CuNi5Br12 (copper nickel bromide) [C2/m] / r2SCAN+U+rVV10 / average Bader charge of Cu 0.84 e / average Bader charge of Ni 1.01 e / average Bader charge of Br -0.49 e
TlCeBr4 [C2/c] / r2SCAN+U / average Bader charge of Tl 0.74 e / average Bader charge of Ce 2.00 e / average Bader charge of Br -0.68 e
C8H6CuN3 [P21/c] / r2SCAN+rVV10 / average Bader charge of Cu 0.70 e / average Bader charge of C 0.35 e / average Bader charge of N -1.31 e / average Bader charge of H 0.07 e
BaSrCrO4 [P21/m] / r2SCAN+U / average Bader charge of Ba 1.61 e / average Bader charge of Sr 1.60 e / average Bader charge of Cr 1.88 e / average Bader charge of O -1.27 e
BaCuP [Cmcm] / r2SCAN+rVV10 / average Bader charge of Ba 1.38 e / average Bader charge of Cu -0.08 e / average Bader charge of P -1.30 e
Tl6SI4 [P4/mnc] / r2SCAN+rVV10 / average Bader charge of Tl 0.55 e / average Bader charge of S -1.00 e / average Bader charge of I -0.58 e
Mg-Pd-Sn compound Mg3PdSn [Pmma] / DFT-r2SCAN / average Bader charge of Mg 1.47 e / average Bader charge of Pd -2.66 e / average Bader charge of Sn -1.76 e
Sr2Au4SnSb3 (strontium gold tin antimonide) [P-4m2] / r2SCAN+rVV10 / average Bader charge of Sr 1.47 e / average Bader charge of Au -0.83 e / average Bader charge of Sn 0.32 e / average Bader charge of Sb 0.02 e
Nb-W compound NbW3 [Fm-3m] / DFT-r2SCAN / average Bader charge of Nb 0.80 e / average Bader charge of W -0.27 e
CdThV2O8 [I-4m2] / DFT-r2SCAN / average Bader charge of Cd 1.47 e / average Bader charge of Th 2.88 e / average Bader charge of V 2.27 e / average Bader charge of O -1.11 e
C3H7N2O4PS [P21/c] / r2SCAN+rVV10 / average Bader charge of C 0.42 e / average Bader charge of H 0.46 e / average Bader charge of P 3.87 e / average Bader charge of O -1.52 e / average Bader charge of N -1.34 e / average Bader charge of S 0.36 e
Cs3GeAsSe5 [P2_1/c] / r2SCAN+rVV10 / average Bader charge of Cs 0.80 e / average Bader charge of Ge 0.99 e / average Bader charge of As 0.53 e / average Bader charge of Se -0.78 e
Sr-Ag-Al compound Sr3AgAl4 [Pmmn] / DFT-r2SCAN / average Bader charge of Sr 1.32 e / average Bader charge of Ag -1.63 e / average Bader charge of Al -0.58 e
InCoTeO6 [P312] / r2SCAN+U / average Bader charge of Co 1.55 e / average Bader charge of In 2.08 e / average Bader charge of Te 3.44 e / average Bader charge of O -1.18 e
BaPtSn2 [Cmcm] / DFT-r2SCAN / average Bader charge of Ba 1.25 e / average Bader charge of Pt -1.37 e / average Bader charge of Sn 0.06 e
Lu-Pt compound Lu3Pt [Pnma] / DFT-r2SCAN / average Bader charge of Lu 1.00 e / average Bader charge of Pt -2.99 e
Ti-Fe-Co compound Ti4Fe3Co2 [P-3m1] / DFT-r2SCAN / average Bader charge of Ti 1.24 e / average Bader charge of Fe -0.87 e / average Bader charge of Co -1.18 e
La2FeInO6 (lanthanum iron indium oxide) [P2_1/c] / r2SCAN+U / average Bader charge of La 2.15 e / average Bader charge of Fe 1.92 e / average Bader charge of In 1.92 e / average Bader charge of O -1.36 e
Nb-Ni-Pt compound NbNi4Pt [F-43m] / DFT-r2SCAN / average Bader charge of Nb 1.52 e / average Bader charge of Ni -0.17 e / average Bader charge of Pt -0.86 e
V-Mo-Cr compound V2MoCr [R-3m] / DFT-r2SCAN / average Bader charge of V 0.56 e / average Bader charge of Mo -0.90 e / average Bader charge of Cr -0.23 e
KSrF4 [I41/amd] / DFT-r2SCAN / average Bader charge of K 0.90 e / average Bader charge of Sr 1.73 e / average Bader charge of F -0.66 e
AgCuAs2Se4 [Fmm2] / r2SCAN+rVV10 / average Bader charge of Ag 0.39 e / average Bader charge of Cu 0.49 e / average Bader charge of As 0.45 e / average Bader charge of Se -0.44 e
Cs-Au-Tl compound Cs4Au3Tl [Pmm2] / DFT-r2SCAN / average Bader charge of Cs 0.70 e / average Bader charge of Au -0.82 e / average Bader charge of Tl -0.33 e
Ti2FeRu2Rh3B2 [Pbam] / DFT-r2SCAN / average Bader charge of Ti 1.56 e / average Bader charge of Fe 0.56 e / average Bader charge of Ru -0.63 e / average Bader charge of Rh -0.70 e / average Bader charge of B -0.16 e
NiRhO4 (nickel rhodium oxide) [P2/m] / r2SCAN+U / average Bader charge of Ni 1.52 e / average Bader charge of Rh 1.85 e / average Bader charge of O -0.84 e
NaAgSnCl6 (sodium silver tin chloride) [P-31c] / r2SCAN+rVV10 / average Bader charge of Na 0.88 e / average Bader charge of Ag 0.69 e / average Bader charge of Sn 2.12 e / average Bader charge of Cl -0.61 e
ScSi [Pnma] / DFT-r2SCAN / average Bader charge of Sc 1.46 e / average Bader charge of Si -1.46 e
NaCaHgF6 (sodium calcium mercury fluoride) [P4_2nm] / DFT-r2SCAN / average Bader charge of Na 0.91 e / average Bader charge of Ca 1.69 e / average Bader charge of Hg 1.63 e / average Bader charge of F -0.70 e
Ba3InGaSi2 (barium indium gallium silicide) [Imm2] / DFT-r2SCAN / average Bader charge of Ba 1.18 e / average Bader charge of In -0.41 e / average Bader charge of Ga -0.51 e / average Bader charge of Si -1.32 e
Y2SiO4Se [Pbcm] / DFT-r2SCAN / average Bader charge of Y 2.22 e / average Bader charge of Si 3.30 e / average Bader charge of O -1.61 e / average Bader charge of Se -1.30 e
Fe-Zn-Ga compound Fe5ZnGa2 [I4/mmm] / DFT-r2SCAN / average Bader charge of Fe 0.07 e / average Bader charge of Zn -0.07 e / average Bader charge of Ga -0.13 e
SrPd2AuGe (strontium palladium gold germanide) [P4/nmm] / DFT-r2SCAN / average Bader charge of Sr 1.45 e / average Bader charge of Pd -0.38 e / average Bader charge of Au -0.75 e / average Bader charge of Ge 0.06 e